First-principles data

Within r2SCAN shifted to the HSE06 gap, O14 Sn1 Ti3 Y4 [#166] is found to have an onset of direct absorption at 1 per μm of 4.79 eV, a theoretical onset above band gap of 0.02 eV, an onset of direct absorption at 10 per μm of 4.92 eV, a direct absorption at 589 nm of 0.00 per μm and an efficiency of an ideal solar cell 0.5 μm thick by direct absorption of 0.0 %.

Within r2SCAN shifted to the HSE06 gap, SrAl2Sb2O7 [R32] is found to have an onset of direct absorption at 1 per μm of 4.70 eV, a theoretical onset above band gap of 0.33 eV, an onset of direct absorption at 10 per μm of 4.71 eV, a direct absorption at 589 nm of 0.00 per μm and an efficiency of an ideal solar cell 0.5 μm thick by direct absorption of 0.0 %.

Ce1 Cs1 Mn1 Se3 [#63] was studied in r2SCAN+rVV10 shifted to the HSE06 gap, where its onset of direct absorption at 1 per μm equals 3.00 eV, its theoretical onset above band gap equals 0.04 eV, its onset of direct absorption at 10 per μm equals 4.68 eV, its direct absorption at 589 nm equals 0.00 per μm and its efficiency of an ideal solar cell 0.5 μm thick by direct absorption equals 3.3 %.

Sr4ZrTi3O12 [Pmmm] was studied in r2SCAN shifted to the HSE06 gap, where its onset of direct absorption at 1 per μm equals 3.96 eV, its theoretical onset above band gap equals 0.41 eV, its onset of direct absorption at 10 per μm equals 4.27 eV, its direct absorption at 589 nm equals 0.00 per μm and its efficiency of an ideal solar cell 0.5 μm thick by direct absorption equals 0.0 %.